Computed values

- ZrS₂ [P2₁/m], temp. 600 K: r2SCAN κ_lat (a axis) 3.1 W m⁻¹ K⁻¹, b-axis lattice thermal conductivity 5.1 W m⁻¹ K⁻¹, lattice thermal conductivity along [001] 5.4 W m⁻¹ K⁻¹
- CoU₂O₆ [P321], temp. 600 K: r2SCAN+U phonon thermal conductivity (κph) 2.8 W m⁻¹ K⁻¹, isotopically pure lattice thermal conductivity 2.8 W m⁻¹ K⁻¹, lattice thermal conductivity κL for 100 nm grains 2.3 W m⁻¹ K⁻¹, lattice thermal diffusivity 0.94 mm²/s, isochoric heat capacity per unit volume 2.92 MJ/(m³ K), heat-capacity-weighted mean anharmonic linewidth relative to frequency (%) 5.2
- InAlO₃ [P6₃/mmc], temp. 300 K: r2SCAN phonon thermal conductivity (κph) 29 W m⁻¹ K⁻¹, isotopically pure lattice thermal conductivity 29 W m⁻¹ K⁻¹, lattice thermal conductivity κL for 100 nm grains 15 W m⁻¹ K⁻¹, lattice thermal diffusivity 10 mm²/s, isochoric heat capacity per unit volume 2.75 MJ/(m³ K), heat-capacity-weighted mean anharmonic linewidth relative to frequency (%) 1.0
- Cu₃TeS₃Cl [R3m], temp. 300 K: r2SCAN phonon thermal conductivity (κph) 1.4 W m⁻¹ K⁻¹, isotopically pure lattice thermal conductivity 1.4 W m⁻¹ K⁻¹, lattice thermal conductivity κL for 100 nm grains 1.0 W m⁻¹ K⁻¹, lattice thermal diffusivity 0.75 mm²/s, isochoric heat capacity per unit volume 1.93 MJ/(m³ K), heat-capacity-weighted mean anharmonic linewidth relative to frequency (%) 6.6
- VP₂O₇ [Fdd2], temp. 300 K: r2SCAN+U κ_lat (a axis) 3.0 W m⁻¹ K⁻¹, b-axis lattice thermal conductivity 3.0 W m⁻¹ K⁻¹, lattice thermal conductivity along [001] 2.6 W m⁻¹ K⁻¹
- CuScZrS4 [Imma], at 300 K: r2SCAN phonon thermal conductivity (κph) 5.2 W m⁻¹ K⁻¹, isotopically pure lattice thermal conductivity 5.2 W m⁻¹ K⁻¹, lattice thermal conductivity κL for 100 nm grains 2.7 W m⁻¹ K⁻¹, lattice thermal diffusivity 2.8 mm²/s, isochoric heat capacity per unit volume 1.85 MJ/(m³ K), heat-capacity-weighted mean anharmonic linewidth relative to frequency (%) 2.5
- KCrV₂O₇ [P2/c], temp. 600 K: r2SCAN+U phonon thermal conductivity (κph) 2.2 W m⁻¹ K⁻¹, isotopically pure lattice thermal conductivity 2.2 W m⁻¹ K⁻¹, lattice thermal conductivity κL for 100 nm grains 2.0 W m⁻¹ K⁻¹, lattice thermal diffusivity 0.69 mm²/s, isochoric heat capacity per unit volume 3.13 MJ/(m³ K), heat-capacity-weighted mean anharmonic linewidth relative to frequency (%) 4.0
- NaPb₂LaS₄ [I4/mmm], temp. 300 K: r2SCAN+rVV10 phonon thermal conductivity (κph) 2.3 W m⁻¹ K⁻¹, isotopically pure lattice thermal conductivity 2.3 W m⁻¹ K⁻¹, lattice thermal conductivity κL for 100 nm grains 1.7 W m⁻¹ K⁻¹, lattice thermal diffusivity 1.5 mm²/s, isochoric heat capacity per unit volume 1.55 MJ/(m³ K), heat-capacity-weighted mean anharmonic linewidth relative to frequency (%) 5.9
- WO₂F₂ [Cmcm], temp. 300 K: r2SCAN+rVV10 phonon thermal conductivity (κph) 6.8 W m⁻¹ K⁻¹, isotopically pure lattice thermal conductivity 6.9 W m⁻¹ K⁻¹, lattice thermal conductivity κL for 100 nm grains 5.9 W m⁻¹ K⁻¹, lattice thermal diffusivity 2.7 mm²/s, isochoric heat capacity per unit volume 2.49 MJ/(m³ K), heat-capacity-weighted mean anharmonic linewidth relative to frequency (%) 2.1
- CuHg₂AlS₄ [I4̄], temp. 300 K: r2SCAN phonon thermal conductivity (κph) 0.93 W m⁻¹ K⁻¹, isotopically pure lattice thermal conductivity 0.93 W m⁻¹ K⁻¹, lattice thermal conductivity κL for 100 nm grains 0.61 W m⁻¹ K⁻¹, lattice thermal diffusivity 0.54 mm²/s, isochoric heat capacity per unit volume 1.72 MJ/(m³ K), heat-capacity-weighted mean anharmonic linewidth relative to frequency (%) 4.6
- Ca₂B₂O₅ [P2₁/c], temp. 600 K: r2SCAN κ_lat (a axis) 2.4 W m⁻¹ K⁻¹, b-axis lattice thermal conductivity 1.9 W m⁻¹ K⁻¹, lattice thermal conductivity along [001] 2.0 W m⁻¹ K⁻¹
- CuMg₂GaS₄ [I4̄2m], temp. 600 K: r2SCAN phonon thermal conductivity (κph) 3.0 W m⁻¹ K⁻¹, isotopically pure lattice thermal conductivity 3.0 W m⁻¹ K⁻¹, lattice thermal conductivity κL for 100 nm grains 2.0 W m⁻¹ K⁻¹, lattice thermal diffusivity 1.5 mm²/s, isochoric heat capacity per unit volume 1.95 MJ/(m³ K), heat-capacity-weighted mean anharmonic linewidth relative to frequency (%) 5.3